Compound, Case, Theory, Remark, Result
a-HfO₂ with F coverage of 6.7 nm⁻², "C atom (bonded to 2 O) of intact adsorbed CO2, adsorbate coverage of 0.84 per nm²", HSE06 ΔSCF on r²SCAN+rVV10 geometries, "not checked against measurements; one small patch, and a learned potential made the glass; the surface is metastable, as it has a lower form; a bond of the surface opens; less sure, as electrons probably drifted into a level that the hole pulls down", C 1s chemical shift referenced to the carbon atom bonded to 2 O in the free CO₂ molecule -0.37 eV
SiO₂/4H-SiC stack with (0001) and (000-1) interfaces (model 4), C atom (bonded to 1 H at 1.07 Å and 3 Si at 1.82 to 1.85 Å; bonded to the added H; 1.5 Å into the 4H-SiC from the interface at the Si face (0001) of 4H-SiC) at a regular C-C bond with added 2 H (charge 0; 0.6 Å into the 4H-SiC from the interface at the Si face (0001) of 4H-SiC) in a stack, r²SCAN ΔSCF on HSE06 geometries, "atoms' shifts narrowly missed their lab check; one small model of the interface; the named bond stays whole, and another breaks", C 1s binding energy shift with respect to the average in the interior of defect-free 4H-SiC -0.33 eV
adsorbate-free Cu (111) facet, "C atom (bonded to 3 H and C; one of 2 alike) of intact adsorbed HNEt2, adsorbate coverage of 1.14 per nm²", RPBE ΔSCF on r²SCAN+rVV10 geometries, not checked against measurements; the hole is probably overscreened in this small cell, "core-level C 1s binding-energy shift (relative to C bonded to 3 H and C in gaseous HNEt2, after adding the adsorbate-free surface's work function) -0.90 eV"
clean (100) surface of germanium with p(2×2) ordering of buckled dimers, "C atom (bonded to 3 H and Al, and to Ge of the surface) of intact adsorbed AlMe3, adsorbate coverage of 0.78 per nm²", PBEsol ΔSCF on r²SCAN+rVV10 geometries, "not checked against measurements; at best metastable, as a reacted form is lower", C 1s core-level shift (CLS) referenced to C coordinated by 3 H and Al in the free AlMe3 molecule -0.26 eV